Simulation summary

Ni(CO)4/purge/SiH3CH3/purge thermal ALD cycle for Ni2Si on δ-Ni2Si(100) (Ni-terminated, axes ordered b < a < c), doses: 10 Pa for 2 s then 100 Pa for 10 s, with 5 s purges by a mean-field microkinetic model on r2SCAN+rVV10//rev-vdW-DF2 (worse than guessing on published processes) (remark: this model missed its lab check; growth from the precursor alone may be false; the model has no sink for the precursor's carbon, so any that stays limits growth; saturation is unsure, as dense layers rebuild the surface; unlimited, CVD-like growth from an endless supply of gas, off the film's composition, with solid C favoured) -> net GPC (Ni, 400 °C) 160000 atoms/nm², net GPC (Si, 400 °C) 310000 atoms/nm²
thermal ALD cycle NiCl2 → purge → SiH3CH3 → purge for NiSi2 on the Si-terminated (111) surface of NiSi2, doses: 10 Pa for 2 s then 100 Pa for 10 s, with 5 s purges by a mean-field microkinetic model on rev-vdW-DF2 (worse than guessing on published processes) (remark: this model missed its lab check; growth from the precursor alone may be false; some by-products' volatility is assumed; saturation is unsure, as dense layers rebuild the surface; no growth of NiSi2; that may be false, as this functional puts deposition too far uphill; growth may be false, as a reactant would probably just condense) -> net GPC (Ni, 100 °C) 0.00 atoms/nm², net GPC (Si, 100 °C) 0.00 atoms/nm²
ABC-type thermal ALD of NiSi on Ni/Si-terminated NiSi(111) (A = Ni(iPr-dad)2, B = Si2Cl6, C = H2), doses: 10 Pa for 2 s then 100 Pa for 10 s then 100 Pa for 10 s, with 5 s purges, iPr-dad: 1,4-diisopropyl-1,4-diazabutadiene by a mean-field microkinetic model on r2SCAN+rVV10//rev-vdW-DF2 (worse than guessing on published processes) (remark: this model missed its lab check; growth from the precursor alone may be false; the model has no sink for the precursor's carbon, so any that stays limits growth; no growth of NiSi, with solid C favoured; that may be false, as this functional puts deposition too far uphill; not yet steady; deposition starts late, within 200 more cycles) -> net GPC (Ni, 400 °C) 0.14 atoms/nm², net GPC (Si, 400 °C) 0.041 atoms/nm²